First-principles data

Within HISS+SOC, Ag2Au2SnSb (#99) is found to have a cell volume per atom of 20.3 Å³/atom. Within DFT-HSE06, alpha-TiCr2 (-3% equibiaxial strain in (001)) is found to have a N(E) within ~0.2 eV of EF of 0.342 states/eV per atom, a strain energy of 23.23 meV per atom and a mean in-plane stress (negative in compression) of -10.20 GPa. Within DFT-PBEsol, Ca10CuAg (#139) is found to have a heat of formation of -0.04 eV per atom. PdNi2Sn4 (#166) was studied in MACE-MPA-0 (machine-learned potential), where its frequency of the lowest Γ-point optical mode (negative values denote imaginary frequencies) equals 74.61 cm⁻¹. Ga4NAs2Sb (#121) (under 1.5 GPa pressure) was studied in DFT-PBEsol, where its computed direct band gap equals 0.370 eV. AgCuIn2Te4 (I-4) was studied in PBE0 (remark: without LO-TO splitting), where its highest Γ-point phonon frequency equals 173 cm⁻¹. Hf2ZrIn9 (Fmmm) was studied in SG4, where its cell volume per atom equals 21.6 Å³/atom. BaPbTi3O8 (Cm) was studied in DFT-PBEsol, where its heat of formation equals -2.85 eV per atom. AlBN2 (#115) (+2% biaxial strain parallel to (001), zero out-of-plane strain) was studied in DD-r2SCANH, where its computed energy band gap equals 4.81 eV. Within PBEsol+SOC, Nb2IrCo3 (#166) (using the Zr2IrCo3 cell parameters) is found to have a net spin moment of 0.34 μ_B/atom. Within SevenNet-l3i5 (machine-learned potential), BaSrAgAuO4 (#2) is found to have a S-wave velocity of the polycrystalline material of 1.924 km/s and a θD from the mean sound velocity of 247.2 K. Within LMBJ, Cd2ZnSe2Te (#119) is found to have a mh* (harmonic average over directions) of 0.379 m₀. Within PBEsol+D3, C3BrN (#11) (under 2 GPa pressure) is found to have a computed direct band gap of 2.471 eV. Rb2LuInI6 (Fm-3m) was studied in DFT-r2SCAN, where its average electron effective mass equals 0.36 m₀. Ta3NbPt (#8) was studied in DFT-r2SCAN, where its mean separation ⟨d⟩ between niobium and its 14 closest neighbors equals 3.012 Å and its mean separation ⟨d⟩ between tantalum and its 14 closest neighbors equals 3.005 Å. Within r2SCAN+D3(BJ), GaSiP (#160) is found to have a computed energy band gap of 1.25 eV. Ba2Au4ZnGaIn2 (C222) was studied in DFT-r2SCAN, where its longest center-to-vertex distance in the Ga coordination polyhedron equals 2.732 Å. Within DFT-PBEsol, In2TeS (Pmn21) is found to have a cell parameter a of 4.194 Å, a unit-cell parameter b of 4.687 Å, a length of lattice vector c of 11.13 Å, a density of 5.907 g/cm3, an avg. NN distance rNN of 2.628 Å and a smallest first-neighbour distance of indium of 2.540 Å. Within DFT-r2SCAN, PbIn4P4Se (#160) (remark: doubtful) is found to have a mh* (harmonic average over directions) of 0.290 m₀. Within TM, KLiCdS2 (#156) is found to have a mh* (harmonic average over directions) of 0.740 m₀. Within DFT-r2SCAN, Pd3Cu (#221) is found to have a N(E) within ~0.2 eV of EF of 0.946 states/eV per atom, a free-carrier plasma energy averaged over all directions of 6.885 eV and a product of resistivity and electron mean free path, averaged over directions of 6.159 10⁻¹⁶ Ω m². sodium indate (#122) was studied in r2SCAN+D3(BJ) (remark: doubtful: it relaxed to a cell whose proportions differ from the given one's by over 8%), where its mean high-frequency relative permittivity equals 3.514 and its mean long-wavelength refractive index equals 1.875. γ'-molybdenum monocarbide (under 8 GPa pressure) was studied in HISS (remark: without LO-TO splitting), where its highest Γ-point phonon frequency equals 770 cm⁻¹. MgZn4Te5 (#82) was studied in DFT-r2SCAN, where its heat of formation equals -0.65 eV per atom.